Calculated properties

With LDA on r2SCAN+rVV10 geometries, we obtain for a t-ZrO2 (001) slab in vacuum (P42/nmc, 6 cation layers) (2 adsorbed NH3 per face per 26 Å² surface unit cell, indices based on a 3.6 × 3.6 × 5.2 Å unit cell) (remark: not checked against measurements; the bare film is only metastable; it may have no barrier to the lower form; only metastable) an average adsorption energy E_ads per NH3 molecule, referenced to the clean slab (negative if favourable) of -1.182 eV.

Calculations on an unsupported 8-cation-layer (001) slab cleaved from ferroelectric o-Hf0.5Zr0.5O2 (Pca21) (polarized along c, alternating planes of hafnium and zirconium, F⁻ attached to the positive face and fluorine substituted for oxygen on the negative face, 1 of each per 26 Å²) with LDA on r2SCAN+rVV10 geometries (remark: not checked against measurements; rough, as the bare film leaves this phase) yield a total-energy change from the pristine slab per charge pair introduced at the surfaces, with HF as reactant and H2O as product (negative = exothermic) of -1.814 eV.

Calculations on an unsupported 4-cation-layer (101) slab cleaved from ferroelectric o-HfO2 (Pca21) (c-axis polarization, 1×2 surface periodicity, positive face gaining and negative face losing 1 O²⁻ per 73 Å²) with r2SCAN on r2SCAN+rVV10 geometries (remark: not checked against measurements; the bare film is only metastable; it may have no barrier to the lower form; only metastable) yield a total-energy difference from the pristine slab per charge pair introduced at the surfaces (negative = stabilizing) of -0.731 eV.